wurtzite AlN alloyed with B at 8.33% of the cation sites, relaxed lattice parameters and positions (zero stress), one Al44B4N48 SQS, no configurational averaging | r2SCAN+rVV10 | (Z*_11 + Z*_22)/2 of Al, mean, with axis 3 along c 2.53 e | average Born effective charge of Al along the c axis 2.70 e | (Z*_11 + Z*_22)/2 of B, mean, with axis 3 along c 2.35 e | average Born effective charge of B along the c axis 2.35 e | (Z*_11 + Z*_22)/2 of N, mean, with axis 3 along c -2.52 e | average Born effective charge of N along the c axis -2.67 e
wurtzite AlN alloyed with Mg and Zr at 8.33% and 8.33% of the cation sites, respectively, (0001) film, biaxial strain ε = +2%, one quasi-random cation arrangement in an Al40Mg4Zr4N48 cell | r2SCAN+rVV10 | (Z*_11 + Z*_22)/2 of Al, mean, with axis 3 along c 2.57 e | average Born effective charge of Al along the c axis 2.76 e | (Z*_11 + Z*_22)/2 of Mg, mean, with axis 3 along c 1.83 e | average Born effective charge of Mg along the c axis 2.10 e | (Z*_11 + Z*_22)/2 of Zr, mean, with axis 3 along c 3.77 e | average Born effective charge of Zr along the c axis 4.30 e
silicon-doped wurtzite AlN (6.25% of the cation sites) with 2.08% compensating cation vacancies, (0001) film, biaxial strain ε = +3%, one quasi-random cation arrangement in an Al44Si3N48 cell | r2SCAN+rVV10 | (Z*_11 + Z*_22)/2 of Al, mean, with axis 3 along c 2.55 e | average Born effective charge of Al along the c axis 2.74 e | (Z*_11 + Z*_22)/2 of Si, mean, with axis 3 along c 3.10 e | average Born effective charge of Si along the c axis 3.16 e | (Z*_11 + Z*_22)/2 of N, mean, with axis 3 along c -2.54 e | average Born effective charge of N along the c axis -2.71 e
hafnium-doped wurtzite AlN (6.25% of the cation sites) with 2.08% compensating cation vacancies, (0001) film, biaxial strain ε = -3%, one quasi-random cation arrangement in an Al44Hf3N48 cell | r2SCAN+rVV10 | (Z*_11 + Z*_22)/2 of Al, mean, with axis 3 along c 2.55 e | average Born effective charge of Al along the c axis 2.68 e | (Z*_11 + Z*_22)/2 of Hf, mean, with axis 3 along c 3.57 e | average Born effective charge of Hf along the c axis 3.94 e | (Z*_11 + Z*_22)/2 of N, mean, with axis 3 along c -2.56 e | average Born effective charge of N along the c axis -2.70 e